With harmonic transition-state theory on RPBE//rev-vdW-DF2, we obtain for the reaction Ru(acac)2(CO)2* → Ru(acac)(CO)2* + acac* on Ru(0001) precovered with 5.0 H per nm² (1.59 nm² cell, acac: acetylacetonate) (remark: the search may have missed a lower arrangement of the layer; DFT didn't follow the whole path; may be too fast, as any rise to the separated fragments isn't counted; the reactant is unbound in this method, so this means little) a log10(kf/s⁻¹) at 200 °C of 4.3, a log10(kf/s⁻¹) at 300 °C of 5.9 and a log10(kf/s⁻¹) at 400 °C of 7.0.
Calculations on a Si vacancy near the interface of HfSiO4 on Si(001) (1.8 Å into the Si from interface 1, the upper (001) face of Si against HfSiO4, at a site bonded to 4 Si) with HSE06 hybrid DFT (remark: one site in one model; the defect moves or rebonds away from this site; includes a wider rearrangement of the stack; not converged with the cell's size; this method missed its lab check; includes rebonding) yield a configuration-coordinate difference ΔQ between the 0 and -2 charge states of 20.1 amu^½ Å.
Calculations on an O atom (in H5O3Si2; bonded to H and O; accepting an H bond from O, donating an H bond to O) of the adsorbed product of the step O-SiH2(SiH3)* + O3 → O-SiH(SiH3)(OOOH)* (earlier: Si3H8 binds at O-H and loses SiH3 as SiH4) on α-cristobalite SiO2 (101) with silanol number αOH = 4.9 nm⁻² (single silanols) (adsorbate coverage of 0.61 per nm²) with HSE06 ΔSCF on r2SCAN+rVV10 geometries (remark: not checked against measurements; the product may have lower forms; less sure, as electrons probably drifted into a level that the hole pulls down) yield an O 1s core-level shift with respect to O bound to another O in gaseous O3 of -2.26 eV.
Calculations on Ge at the coincidence-lattice interface between Cu(111) and Si-terminated 3C-SiC(111) (areal solute density 1/0.72 nm⁻², commensurate 13:9 surface cells, θ = 13.9°, ε(SiC) = -1.4%, -1.4%) with DFT (PBEsol) (remark: the same calculation in r2SCAN missed its lab check; an idealized interface, with no sites tried inside the SiC; the conductor would break within itself first) yield a Rice-Wang change in cleavage work per impurity atom (negative when embrittling), impurity left on the Cu side of the cleaved interface of -0.43 eV.
Calculations on an O atom (bonded to 3 In and 1 Zn; 3.46 Å from the defect) at interstitial H (charge -1; as H on metal; nearest metals In at 1.9 Å, In at 2.0 Å, Zn at 2.7 Å, In at 3.2 Å and In at 3.4 Å) in indium zinc oxide (amorphous, 5 In per 1 Zn) with r2SCAN meta-GGA (remark: such values missed their lab check; a learned potential made the glass; usually not the lowest form at this charge) yield a C_Q(¹⁷O) of 3.01 MHz and an EFG asymmetry parameter η of 0.67.
Calculations on the reaction 1/2 [RhCl(CO)2]2(g) + 1/12 B2H6(g) → Rh(s) + 1/6 BCl3(g) + 2 CO(g) + 1/2 HCl(g) with ωB97M(2) with measured sublimation enthalpies (remark: the same calculation in ωB97M-V missed its lab check) yield a reaction enthalpy ΔH at T = 298 K of 0.92 eV.
With r2SCAN on r2SCAN+rVV10 geometries, we obtain for a surface Hf atom (bonded to 5 O and N, and to O of the adsorbate; 1.2 Å below the adsorbate-free surface's top heavy atom) beside intact adsorbed HCOOH on aminated monoclinic HfO2(001), with 3.8 bridging NH2 and 3.8 bridging OH per nm² (coverage 0.95 per nm²) (remark: the surface is metastable, as it has a lower form; at best metastable, as a reacted form is lower) an initial-state Bader charge of Hf (no core hole) of 2.61 e and a Hf Bader charge (core-hole state, incl. hole charge) of 2.74 e.
Calculations on an O atom (bonded to 1 In, 1 Ga and 2 Zn; 3.15 Å from the defect) at interstitial H (charge -1; as H on metal; nearest metals Zn at 1.8 Å, Zn at 1.8 Å, Zn at 2.5 Å, Zn at 2.7 Å and In at 3.0 Å) in amorphous oxide with a metal composition of In:Ga:Zn = 1:1:2 with HSE06 on r2SCAN geometries (remark: such values missed their lab check; a learned potential made the glass; usually not the lowest form at this charge) yield a C_Q(¹⁷O) of 1.83 MHz.
Calculations on silicon carbide (SiC) (F-43m, No. 216) (equitriaxial tensile stress state) with DFT (PBEsol) yield a negative pressure −P at an average linear strain of 0.8% of 5.07 GPa, a negative pressure −P at an average linear strain of 2% of 11.7 GPa, a negative pressure −P at an average linear strain of 4% of 20.6 GPa, a negative pressure −P at an average linear strain of 6% of 27.3 GPa, a negative pressure −P at an average linear strain of 8% of 32.1 GPa and a negative pressure −P at an average linear strain of 10% of 35.4 GPa.
With DD-PBE0 on HSE06 geometries, we obtain for a substitutional rhodium impurity at the aluminum site (RhAl) in sapphire (alumina) (charge -3, spin 1/2, about C1 symmetry, nucleus: Al with 3 O at 1.78 Å, 2.29 Å from the atom with the most spin) (remark: this charge is never the stable one) a ²⁷Al nuclear quadrupole coupling constant (NQCC) of 5.92 MHz and a net spin within the atom's Voronoi cell of -0.029 electrons.
With r2SCAN on r2SCAN+rVV10 geometries, we obtain for the reaction Hf-O + CH3OH → Hf-OCH3 + H-O of one molecule with one Hf-O bond in amorphous-phase HfSiO4 (at one Hf–O–Hf linkage of 149°, 1.87 Å breaking bond selected for a low-energy final state, target Hf bonded to 6 O, leaving O to 2 Hf) (remark: not checked against measurements; a learned potential made the glass; other bonds change too; the search is unsure in glasses with a metal) an energy of the molecular precursor state relative to the gas-phase molecule plus the empty glass of -0.02 eV.
Calculations on an O vacancy with added 2 H near the interface of orthorhombic Hf0.5Zr0.5O2(100) on amorphous SiO2 (1.8 Å into the orthorhombic Hf0.5Zr0.5O2 from interface 1) with r2SCAN meta-GGA (remark: one site in one model; a metastable level in HSE06; the passivant doesn't stay bonded at the defect; the defect moves or rebonds away from this site; a nearby site is lower; a lower state of another sort isn't counted; the same calculation in HSE06 missed its lab check) yield a Fermi energy, from the orthorhombic Hf0.5Zr0.5O2 VBM, at which charge states +4 and +2 are equally stable of 3.14 eV.
Calculations on an O atom (bonded to 3 Zn; 3.54 Å from the defect) at an O vacancy holding one H (charge +1; as H on metal; the missing O was bonded to 1 Ga and 2 Zn; nearest metals Ga at 1.8 Å, Zn at 1.9 Å, Zn at 2.4 Å, Zn at 3.3 Å and Zn at 3.4 Å) in gallium zinc oxide (amorphous, 1 Ga per 2 Zn) with r2SCAN meta-GGA (remark: such values missed their lab check; a learned potential made the glass) yield a C_Q(¹⁷O) of 4.54 MHz and an EFG asymmetry parameter η of 0.31.
With LC-ωPBE-D3(BJ)/SMD//B3LYP-D4, we obtain for the aqueous cleavage of the Si-H bond of SiH(NH2)2-H (a cluster model of hydrogen-rich nitride or polysilazane) by water (3 further explicit waters, in pure water, an alternative to the lowest path found, associative path) (remark: this method missed its lab check) a ΔG‡ at 25 °C (maximum rise in G from the reactants or any prior minimum) of 83.0 kJ/mol.
Calculations on polar orthorhombic (Pca21) HfO2 with La on 6.25% of the cation sites and compensating vacancies on 1.56% of the O sites (clamped to the polar phase's (111) plane at 0% biaxial strain, in its own lowest orientation, one quasi-random Hf30La2O63 cell) with r2SCAN+rVV10 yield a volume per cation of 33.81 Å³ and a σ∥ (mean in-plane stress, tensile positive) of 0.2 GPa.
With r2SCAN with HSE06 band edges, we obtain for a substitutional cerium impurity at the tantalum site (CeTa) in LiNbO3-type lithium tantalate (remark: a further charge may be stable; not checked against measurements) a max. stable charge state q of 3 e and a lower limit of the stable charge states of -2 e.
With RPBE on rescaled r2SCAN geometries, we obtain for a freestanding 0.41-nm-thick (11-20)-oriented thin film of Cu2Al3 (P-3m1, No. 164) (number of atomic layers N = 2) (remark: this method missed its lab check on elements' work functions) a work function Φ of 4.32 eV.
With B3LYP-D4/C-PCM, we obtain for the second transition state of Si-Si bond rupture in SiH(SiH3)2-SiH3, modelling silicon, by OH⁻(aq) (no further explicit waters, etchant at 1 mol/L, associative path; at this point: Si-Si breaks) a d(Si–Si) for the bond to the leaving group of 2.736 Å and an imag. freq. (abs. value) of 103 cm-1.
With r2SCAN with a full core hole, we obtain for an O atom (neighbours Ga at 1.86 Å (which has 5 O), Zn at 1.87 Å (4 O), Zn at 1.91 Å (4 O); 2.98 Å from the defect) at an O vacancy (charge +2; the missing O was bonded to 1 Ga and 3 Zn; nearest metals Zn at 1.7 Å, Ga at 2.3 Å, Ga at 2.6 Å, Zn at 2.8 Å and Zn at 2.8 Å) in amorphous oxide with a metal composition of In:Ga:Zn = 1:3:6 (broadened by 1 eV, energy scale aligned to the experimental peak of ZnO) (remark: such values missed their lab check; a learned potential made the glass; includes a lasting rearrangement of the glass) an onset energy of the oxygen K-edge NEXAFS spectrum at the 0.25 Mb level of 531.87 eV, an intensity-weighted mean energy of the O K-edge absorption (528–548 eV) of 539.00 eV, an O K-edge XANES peak energy (peak 1 of 2) of 534.7 eV and an O K-edge photoabsorption peak location (no. 2 of 2) of 541.2 eV.
Calculations on the intermediate of HCl-mediated Ta-N bond scission in TaO(OH)2-NHTaO(OH)2 (cluster model of the surface oxide on Ta nitride) in water (3 further explicit waters, etchant at 1 mol/L, its parts already together, a path on which the metal first binds the new group; at this point: with the bond whole and a new group other than water on the metal) with B3LYP-D4/C-PCM yield a d(Ta–N) for the bond to the leaving group of 2.203 Å, an internuclear separation R(Ta–Cl) of the new bond of 2.474 Å and a ∠(new bond, bond to LG) of 165 °.
Calculations on an O atom (neighbours Zn at 1.77 Å (which has 2 O), Zn at 1.91 Å (4 O), Zn at 1.92 Å (4 O); 3.07 Å from the defect) at an O vacancy (charge +2; the missing O was bonded to 1 Ga and 2 Zn; nearest metals Ga at 1.8 Å, Zn at 2.1 Å, Zn at 2.5 Å, Zn at 3.2 Å and Zn at 3.6 Å) in gallium zinc oxide (amorphous, 1 Ga per 5 Zn) with r2SCAN meta-GGA (remark: not checked against measurements; a learned potential made the glass; without the cell's charged background, about 0.2 eV higher per unit of positive charge; with the core hole its sign may differ) yield an O 1s XPS binding energy shift (initial-state approximation) referenced to the mean of all O sites in the defect-free film of -0.22 eV and a defect-induced initial-state shift in the O 1s binding energy of the same atom of 0.64 eV.
Calculations on Cl bound to the B vacancy in niobium diboride (NbB2) (P6/mmm, No. 191) (Cl adjacent to 1 B, including the cost of creating the vacancy, HCl as Cl source with H2 as by-product, elemental reservoir for the removed B) with r2SCAN+rVV10 on rescaled r2SCAN geometries (remark: not checked against measurements; the real crystal is probably full of vacancies, unlike this ideal one) yield a dissolution energy neglecting zero-point vibrations of 8.94 eV and a dissolution energy with r2SCAN zero-point correction of 8.95 eV.
With one-shot HSE06 on r2SCAN+rVV10 orbitals and geometries, we obtain for an antipolar Pbca Hf0.5Zr0.5O2 (201) slab in vacuum (12 cation layers) (clean slab, Hf and Zr on alternating planes, indexed to a 10.0 × 5.2 × 5.1 Å bulk cell) (remark: not checked against measurements) an E_surf (mean of both faces) of 1.51 J/m^2, an E_rel (reference: bulk monoclinic P21/c) of 347.9 meV per cation and an energy of the parent bulk crystal relative to the bulk monoclinic (P21/c) phase of 54.8 meV per cation.
Calculations on interstitial Li in amorphous Ni60Nb40 (starting positions at the largest voids, after relaxation, mean over sites) with PBEsol on r2SCAN geometries (remark: not checked against measurements; a learned potential made the glass) yield a solution energy referenced to bulk Li of 0.97 eV.
Calculations on beryllium at an interstitial site (Be_i) in silicon-I (charge +1, spin 1/2, about D3d symmetry, nucleus: Si with 4 Si at 2.35 to 2.37 Å, 4.47 Å from the atom with the most spin, mean of 6 alike) with PBEsol on HSE06 geometries (remark: the isotropic part lacks core polarization) yield a Fermi-contact hyperfine coupling a for silicon-29 of -22.0 MHz and an anisotropic HF interaction constant b for ²⁹Si (defined by A∥ = a + 2b) of 0.30 MHz.
Calculations on an O atom (bonded to 1 In, 1 Ga and 1 Zn; 3.44 Å from the defect) at an O vacancy with one H 4.0 Å away (charge -1; as H on metal; the missing O was bonded to 2 In and 2 Zn; the metals nearest to the vacant site are In at 1.3 Å, In at 1.7 Å, In at 2.8 Å, Zn at 3.8 Å and Ga at 3.8 Å) in amorphous oxide with a metal composition of In:Ga:Zn = 3:1:2 with r2SCAN meta-GGA (remark: such values missed their lab check; a learned potential made the glass; metals trap two of the electrons, and in HSE06 such forms are almost never as stable as charge +1) yield a C_Q(¹⁷O) of 5.93 MHz and an EFG asymmetry parameter η of 0.77.
Calculations on Ag at the Σ7 (321)[-111] symmetric tilt grain boundary in fcc Ir (one solute atom per 0.83 nm²) with r2SCAN meta-GGA (remark: only its sign was checked against measurements) yield a Rice-Wang change in cleavage work per impurity atom (negative when embrittling), impurity at its minimum-energy site on either cleaved surface of -1.90 eV and a change in work of separation per area, solute in the most favourable surface site on either side of the fracture of -0.37 J/m^2.
Calculations on a substitutional silver impurity at the zinc site adjacent to a substitutional fluorine impurity at the oxygen site (AgZn–FO) in B4 zinc oxide (charge +1, spin 1/2, about Cs symmetry, nucleus: Zn with 4 O at 1.95 to 1.99 Å, 3.06 Å from the atom with the most spin, mean of 2 alike) with PBEsol on HSE06 geometries yield a zinc-67 nuclear quadrupole coupling constant (NQCC) of -7.82 MHz and a net spin within the atom's Voronoi cell of 0.011 electrons.
Calculations on Zr–O bond cleavage in Zr(OH)F2-OZr(OH)3 (a cluster model of ZrO2) by HF in aqueous solution (3 added explicit waters, c(etchant) = 1 mol/L, via initial addition of the new group to the metal) with r2SCAN-D4/SMD//B3LYP-D4 (remark: this method missed its lab check; includes the metal's uptake of water; the metal may hold too few waters; forms with a further bridge, which can be much lower, were left out) yield a Gibbs free energy of the reactant complex relative to the separated reactants at 25 °C of -81.5 kJ/mol, a free energy of TS1 (Zr–F formation with H transfer) relative to the isolated reactants at 25 °C of -62.9 kJ/mol, a ΔG of the first intermediate (bond unbroken, new non-aqua ligand on the metal) vs. separated reactants at 25 °C of -134.2 kJ/mol, a free energy of the hydrogen-transfer transition state TS2 with respect to the isolated reactants at 25 °C of -88.0 kJ/mol, a Gibbs free energy change at 25 °C from the separated reactants to the second intermediate, with the bond intact and a new non-water ligand on the metal center of -132.7 kJ/mol and a free energy of the third transition state (Zr-O bond breaking) with respect to the isolated reactants at 25 °C of -83.5 kJ/mol.
Calculations on a surface Mo atom (bonded to O and 10 Mo, and to Co of the adsorbate; 1.1 Å below the adsorbate-free surface's top heavy atom) beside reacted dicobalt hexacarbonyl tert-butylacetylene (rearranged) on Mo(110), with half a layer of O in threefold hollows (2×1) (coverage 0.55 per nm²) with r2SCAN ΔSCF on r2SCAN+rVV10 geometries (remark: its lab check passed, but had no case like this; other products may be lower) yield a binding energy of the Mo 3d5/2 photoemission line (zero at the Fermi level, calibrated using one measured line) of 228.06 eV, a Mo 3d5/2 binding energy shift relative to the substrate peak of 0.16 eV, an initial-state part of BE(Mo 3d5/2) − BE(substrate Mo 3d5/2) of 0.29 eV and a final-state (screening) contribution to the Mo 3d5/2 binding energy shift from the substrate line of -0.13 eV.
With DFT-LDA, we obtain for polar orthorhombic (Pca21) ZrO2 with Mg on 3.12% of the cation sites, compensating vacancies on 1.56% of the O sites and uncompensated vacancies on 3.12% of the O sites (stress-free, one quasi-random Zr31MgO61 cell) (remark: not checked against measurements) a bulk modulus K (VRH) of 213 GPa and a shear modulus (Voigt–Reuss–Hill average) of 96 GPa.
Calculations on a substitutional copper impurity at the hafnium site (CuHf) in 1T-hafnium disulfide (P-3m1, No. 164) with HSE06 hybrid DFT (remark: less sure for a partly filled d or f shell; a charge may not be stable; a lower state may be missing; this method missed its lab check) yield a transition level ε(-3/-2) measured from the VBM of 1.67 eV and a transition level ε(-3/-2) measured down from the CBM of 0.20 eV.